Calculated properties

Within rev-vdW-DF2, Ru(CO) adsorbed on Ru/Si-terminated CsCl-type RuSi(110) is found to have an adsorbate net charge from Bader charge analysis of -0.66 e, a work function change upon adsorption at one adsorbate per 0.97 nm² of 0.14 eV and a top harmonic vibrational frequency of the adsorbed species of 1921 1/cm.

Within rev-vdW-DF2, SiCl₂CH₃(ads) on TiSi₂(021) (C49 structure, Si termination, a < c < b) is found to have an adsorbate net charge from Bader charge analysis of -0.14 e, a work function change upon adsorption at one adsorbate per 1.36 nm² of -0.12 eV and a top harmonic vibrational frequency of the adsorbed species of 3026 1/cm.

the CF3C(O)CC(O)CF(O)O adsorbate on Cu(111) was studied in rev-vdW-DF2, where its adsorbate net charge from Bader charge analysis equals -2.16 e, its work function change upon adsorption at one adsorbate per 1.41 nm² equals 1.01 eV and its top harmonic vibrational frequency of the adsorbed species equals 1681 1/cm.

adsorbed Si₂Cl₆ on bare Ir(111) (molecular adsorbate, areal density 0.98 nm⁻²) was studied in r²SCAN+rVV10 (remark: at best metastable, as a reacted form is lower in r2SCAN+rVV10), where its Q_Bader(adsorbate), net equals -0.01 e and its Δφ upon adsorption equals -0.52 eV.